At the WC level, FInPbTe (P4/nmm) shows a density of states within about 0.2 eV of the Fermi energy of 0.439 states/eV per atom.

At the DFT-PBEsol level, Cr2Au3Cu (P4/mmm) (on the lattice of Cr2Co3Cu) shows a density of states within about 0.2 eV of the Fermi energy of 0.855 states/eV per atom and a largest local spin magnetic moment μ_spin of 0.000 μ_B.